The O 1s XPS peak of Gd<sub>3</sub>Al<sub>5</sub>O<sub>12</sub> garnet (reference: IrO2, in space group 136) was studied in DFT (r2SCAN), where its core-level binding energy referenced to the VBM equals 528.05 eV, its shift in binding energy equals -1.95 eV, its initial-state term of the binding energy shift ΔE<sub>B</sub> equals -4.14 eV and its screening correction to the initial-state core-level shift equals 2.19 eV.
Within DFT (r2SCAN), the Nb 3d core level of Sr2TmNbO6 [Imm2] (reference: niobium, in space group 229) is found to have a core-level binding energy referenced to the VBM of 204.77 eV, a shift in binding energy of 2.47 eV, an initial-state term of the binding energy shift ΔE<sub>B</sub> of 0.48 eV and a screening correction to the initial-state core-level shift of 1.99 eV.
The C 1s XPS peak of Si<sub>2</sub>(CN<sub>2</sub>)N<sub>2</sub> [Aea2, #41] was studied in hybrid DFT (HSE06), where its core-level binding energy referenced to the VBM equals 284.97 eV.
The Ti 2p XPS peak of lanthanum titanium oxide (La<sub>4</sub>Ti<sub>3</sub>O<sub>12</sub>) [R-3, #148] (reference: titanium, in space group 194) was studied in DFT (r2SCAN), where its core-level binding energy referenced to the VBM equals 454.95 eV, its shift in binding energy equals 1.15 eV, its initial-state term of the binding energy shift ΔE<sub>B</sub> equals -0.69 eV and its screening correction to the initial-state core-level shift equals 1.84 eV.
Within hybrid DFT (HSE06), the Ga 2p3/2 XPS peak of strontium gallium nitride (Sr<sub>6</sub>GaN<sub>5</sub>) [P6<sub>3</sub>/mcm, #193] is found to have a core-level binding energy referenced to the VBM of 1112.64 eV.
The Sb 3d5/2 XPS peak of ordered In<sub>0.75</sub>Al<sub>0.25</sub>Sb [P-43m, #215] was studied in hybrid DFT (HSE06), where its core-level binding energy referenced to the VBM equals 524.67 eV.
The Ga 2p3/2 XPS peak of ordered In<sub>0.25</sub>Ga<sub>1.75</sub>O<sub>3</sub> [P-1, #2] was studied in hybrid DFT (HSE06), where its core-level binding energy referenced to the VBM equals 1111.85 eV.
The Ti 2p3/2 XPS peak of brookite TiO<sub>2</sub> was studied in hybrid DFT (HSE06), where its core-level binding energy referenced to the VBM equals 455.35 eV.
Within hybrid DFT (HSE06), the Mg 2p3/2 XPS peak of magnesium boride (MgB<sub>4</sub>) [Pnma, #62] is found to have a core-level binding energy referenced to the VBM of 51.04 eV.
The O 1s core level of alpha-quartz GeO2 [P3121] (reference: IrO2, in space group 136) was studied in DFT (r2SCAN), where its core-level binding energy referenced to the VBM equals 528.69 eV, its shift in binding energy equals -1.31 eV, its initial-state term of the binding energy shift ΔE<sub>B</sub> equals -3.69 eV and its screening correction to the initial-state core-level shift equals 2.38 eV.
The P 2p XPS peak of NZP-type BaZr<sub>4</sub>(PO<sub>4</sub>)<sub>6</sub> (reference: CoP, in space group 62) was studied in DFT (r2SCAN), where its core-level binding energy referenced to the VBM equals 130.88 eV, its shift in binding energy equals 1.38 eV, its initial-state term of the binding energy shift ΔE<sub>B</sub> equals -1.35 eV and its screening correction to the initial-state core-level shift equals 2.73 eV.
Within hybrid DFT (HSE06), the W 4f7/2 core level of WO3 [Pbcm] is found to have a core-level binding energy referenced to the VBM of 32.78 eV.
The Al 2p3/2 core level of AgAlTe2 [I-42d] was studied in hybrid DFT (HSE06), where its core-level binding energy referenced to the VBM equals 73.43 eV.
Within hybrid DFT (HSE06), the O 1s XPS peak of Y<sub>3</sub>SbO<sub>7</sub> [Cmcm, #63] is found to have a core-level binding energy referenced to the VBM of 526.78 eV.
The Se 3d5/2 XPS peak of chalcopyrite CuAlSe<sub>2</sub> [I-42d, #122] was studied in hybrid DFT (HSE06), where its core-level binding energy referenced to the VBM equals 53.33 eV.
Within DFT (r2SCAN), the Sn 3d core level of SnTa2O6 [C2/c] (reference: white tin, in space group 141) is found to have a core-level binding energy referenced to the VBM of 485.19 eV, a shift in binding energy of 0.29 eV, an initial-state term of the binding energy shift ΔE<sub>B</sub> of -1.42 eV and a screening correction to the initial-state core-level shift of 1.70 eV.
Within DFT (r2SCAN), the S 2p XPS peak of Ag<sub>3</sub>AsS<sub>4</sub> [Pmn2<sub>1</sub>, #31] (reference: 2H-TaS2, in space group 194) is found to have a core-level binding energy referenced to the VBM of 161.55 eV, a shift in binding energy of 0.74 eV, an initial-state term of the binding energy shift ΔE<sub>B</sub> of 0.40 eV and a screening correction to the initial-state core-level shift of 0.34 eV.
The Ga 2p3/2 XPS peak of Ga<sub>2</sub>GeO<sub>5</sub> [Pnnm, #58] was studied in hybrid DFT (HSE06), where its core-level binding energy referenced to the VBM equals 1111.93 eV.
Within hybrid DFT (HSE06), the Ca 2p3/2 core level of CaMoO3 [Pnma] is found to have a core-level binding energy referenced to the VBM of 345.04 eV.
The Ta 4f7/2 XPS peak of gamma-Ba<sub>4</sub>Ta<sub>2</sub>O<sub>9</sub> [P6<sub>3</sub>/m, #176] was studied in hybrid DFT (HSE06), where its core-level binding energy referenced to the VBM equals 22.27 eV.
The Ti 2p3/2 XPS peak of double perovskite Ca<sub>2</sub>TiSiO<sub>6</sub> was studied in hybrid DFT (HSE06), where its core-level binding energy referenced to the VBM equals 456.02 eV.
The O 1s core level of Ruddlesden-Popper Ba2SnO4 [I4/mmm] was studied in hybrid DFT (HSE06), where its core-level binding energy referenced to the VBM equals 526.15 eV.
Within hybrid DFT (HSE06), the O 1s XPS peak of wolframite-type InNbO<sub>4</sub> is found to have a core-level binding energy referenced to the VBM of 526.34 eV.
Within hybrid DFT (HSE06), the Ca 2p3/2 XPS peak of orthorhombic CaSnO<sub>3</sub> is found to have a core-level binding energy referenced to the VBM of 342.40 eV.